First-principles data

Within PBE0-D3(BJ)//ωB97X-D3(BJ) (ωB97X-V for some structures), the reactant complex of the gas-phase ligand exchange MoO2(acac)2 + BCl3 → MoO2(acac)Cl + BCl2OC(CH3)(CHC(CH3)(O)) (singlet; acac: acetylacetonate) (remark: not checked against measurements) is found to have a 298 K enthalpy referenced to the isolated reactants of -87.1 kJ mol⁻¹.
an intermediate of the gas-phase ligand exchange CrO2Cl2 + AlH(CH3)2 → CrH(O)2Cl + Al(CH3)2Cl (singlet, with both the old and the new bonds) was studied in PBE0-D3(BJ)//ωB97X-D3(BJ) (remark: not checked against measurements), where its 298 K enthalpy referenced to the isolated reactants equals -105.8 kJ mol⁻¹.
Within r2SCAN-D4//ωB97X-D3(BJ), the reactant complex of the gas-phase ligand exchange Cu(hfac)(vtms) + BH3 → CuH(vtms) + BH2OC(CF3)(CHC(CF3)(O)) (singlet; hfac: hexafluoroacetylacetonate, vtms: vinyltrimethylsilane, SiC5H12) (remark: not checked against measurements) is found to have a 298 K enthalpy referenced to the isolated reactants of -45.3 kJ mol⁻¹.
the reactant complex (RC) of the protolysis Ta(OH)3F2(g) + H2O(g) → Ta(OH)4F(g) + HF(g) (S = 0) was studied in ωB97M-V//ωB97X-D3(BJ) (remark: not checked against measurements), where its 298 K enthalpy referenced to the isolated reactants equals -61.7 kJ mol⁻¹.
Within PW6B95-D3(BJ)//ωB97X-D3(BJ), the exit-channel complex of the gas-phase GaF3 + Ga(CH3)3 → Ga(CH3)F2 + Ga(CH3)2F ligand exchange (S = 0) (remark: not checked against measurements) is found to have a 298 K enthalpy referenced to the isolated reactants of -244.9 kJ mol⁻¹.
Within PW6B95-D3(BJ)//ωB97X-D3(BJ), the reactant complex (RC) for ScBr3 + HN(CH3)2 → Sc(N(CH3)2)Br2 + HBr (protolysis, gas phase) (S = 0) (remark: not checked against measurements) is found to have a 298 K enthalpy referenced to the isolated reactants of -171.9 kJ mol⁻¹.
the reactant complex of the gas-phase oxidative addition Rh(C2H4)(acac) + HBr → RhH(C2H4)(acac)Br (singlet; acac: acetylacetonate) was studied in ωB97M-V//ωB97X-D3(BJ) (remark: not checked against measurements), where its 298 K enthalpy referenced to the isolated reactants equals -73.0 kJ mol⁻¹.
the reactant complex of the gas-phase abstraction Ru(cymene)(chd) + CH3 → Ru(cyclo[C(C(CH3)2)CHCHC(CH3)CHCH])(chd) + CH4 (doublet; chd: 1,3-cyclohexadiene, cymene: p-cymene) was studied in PW6B95-D3(BJ)//ωB97X-D3(BJ) (remark: not checked against measurements), where its 298 K enthalpy referenced to the isolated reactants equals -6.8 kJ mol⁻¹.
Within PW6B95-D3(BJ)//ωB97X-D3(BJ), the reactant complex of the gas-phase oxygen transfer RuH2(PF3)3 + N2O → RuH2(O)(PF3)3 + N2 (singlet) (remark: not checked against measurements) is found to have a 298 K enthalpy referenced to the isolated reactants of -69.3 kJ mol⁻¹.
the product complex of the gas-phase abstraction Ru(Me-amd)2(CO)2 + OH → Ru(CH3NC(CH3)NCH2)(Me-amd)(CO)2 + H2O (doublet; Me-amd: N,N'-dimethylacetamidinate) was studied in r2SCAN-D4//ωB97X-D3(BJ) (remark: not checked against measurements), where its 298 K enthalpy referenced to the isolated reactants equals -167.9 kJ mol⁻¹.
Within r2SCAN-D4//ωB97X-D3(BJ), the product complex of the gas-phase ligand exchange Ir(hfac)(CO)2 + SiH2Cl2 → IrCl(CO)2 + SiH2ClOC(CF3)(CHC(CF3)(O)) (singlet; hfac: hexafluoroacetylacetonate) (remark: not checked against measurements) is found to have a 298 K enthalpy referenced to the isolated reactants of 18.4 kJ mol⁻¹.
the product complex of the gas-phase protolysis RuClF4 + HCl → RuCl2F3 + HF (quartet) was studied in PBE0-D3(BJ)//ωB97X-D3(BJ) (remark: not checked against measurements), where its 298 K enthalpy referenced to the isolated reactants equals -82.3 kJ mol⁻¹.